r2SCAN meta-GGA gives BaCaMgWN4 (P2_1/c) a mass density of 5.91 g/cm^3, a ΔE vs. competing phases of 39 meV atom⁻¹ and an atomisation energy per atom of 5.26 eV/atom. Boltzmann equation in r²SCAN+U, with Al's mass set to 96 gives AlMo(BO3)2 (R-3) (temperature: 300, mass of: Al, mass: 96.0) (remark: without scattering by spins) a directionally averaged κL at 300 K from the r2SCAN+U phonon BTE with one element's mass altered of 27.59 W/m·K, a largest principal value of the r2SCAN+U BTE lattice thermal conductivity tensor at 300 K after mass substitution on one element of 29.53 W/m·K, a lattice thermal conductivity along the least conductive direction at 300 K (BTE, r2SCAN+U, atomic mass of one element modified) of 23.70 W/m·K, a lattice thermal conductivity anisotropy ratio κ_max/κ_min at 300 K (BTE, r2SCAN+U, one element's mass changed) of 1.25, an average κL without isotope scattering at 300 K (r2SCAN+U BTE, one element's mass changed) of 28.40 W/m·K and an a-axis phonon thermal conductivity κph at T = 300 K (Boltzmann transport, r2SCAN with Hubbard U, one element's mass artificially changed) of 29.53 W/m·K. r²SCAN+U predicts that CaVO2 (R-3m) has an average volume per atom of 12 Å³ per atom. r2SCAN meta-GGA gives a (01-18) slab of tantalum carbide (R-3m) a work function φ of 4.2 eV. Measurements on TaC (Fm-3m) find a work function of 3.8 eV. HSE06 hybrid DFT gives TiNb3Te3I5 (R3m) a theoretical smallest direct band-gap energy Eg,dir of 1.18 eV. r2SCAN meta-GGA gives Nb6AuIn (F4132) a shear modulus G of 54 GPa and an E-modulus of 147 GPa. Boltzmann equation in r²SCAN predicts that MgMnV(BO3)2 (Pnn2) (temperature: 300) (remark: without scattering by spins) has a κl,avg (300 K, phonon BTE, r2SCAN) of 8.25 W/m·K, a lattice thermal conductivity along the least conductive direction at 300 K (r2SCAN) of 7.70 W/m·K and a max/min LTC anisotropy at 300 K (DFT-r2SCAN + BTE) of 1.17. r²SCANh gives Mg6HfV2O10 (P2_1/m) a net magnetic moment μ of 0.0 μ_B/atom.